Ba2ZnS3 (Pnma) / DD-r2SCANH with spin-orbit coupling / offset of the lowest direct gap above the band gap computed with DD-r²SCANH 0.00 eV
matsubaraite (Ti$_{5}$Sr$_{4}$Si$_{4}$O$_{22}$) (No. 12), (001) facet / r2SCAN / surface energy per unit area 1.18 J/m²